DFT-r2SCAN predicts that a Zr atom (bonded to 5 O at 2.06 to 2.33 Å and 2 N at 2.09 to 2.73 Å; bonded to the added N; 2.7 Å into the amorphous ZrO2 from the electrode's outer plane) at N on O's site (2.0 Å into the amorphous ZrO2 from the electrode's outer plane) in a stack of TiN(001)/a-ZrO₂/TiN(001) MIM structure with 5.2 added oxygen atoms per nm² (remark: one small model of the interface) has a Bader charge on Zr in the ground state of 2.60 e and an on-site electron population difference, core-hole state minus ground state, in bands within ~1 eV of EF of 0.18. r2SCAN on r2SCAN+rVV10 geometries gives a Zr atom (in C6H18N3Zr; bonded to 3 N, and to 2 N of the surface) of the adsorbed product of the step N-H* + Zr(NMe2)4 → N-Zr(NMe2)3* + HNMe2 on α-cristobalite SiO2(101) with 4.9 NH2 per nm² (coverage 0.61 per nm²) (remark: one of several forms of this termination; the surface is metastable, as it has a lower form; the product may have lower forms) a Bader charge on Zr in the ground state of 2.39 e, a q_Bader(Zr) with the core hole (hole charge included) of 2.30 e and a change in adsorbate Bader electron population from the ground state to the core-hole state (overestimates electron transfer) of 0.27. r2SCAN on r2SCAN+rVV10 geometries gives a surface Zr atom (bonded to 5 O, and to S of the adsorbate; 0.8 Å below the adsorbate-free surface's top heavy atom) beside reacted EtSH (split into C2H5S (on Zr) and H (on O)) on pristine monoclinic ZrO₂(001) (θ = 0.93 nm⁻²) (remark: the surface is metastable, as it has a lower form; other products may be lower) a Bader charge on Zr in the ground state of 2.58 e and a q_Bader(Zr) with the core hole (hole charge included) of 2.57 e.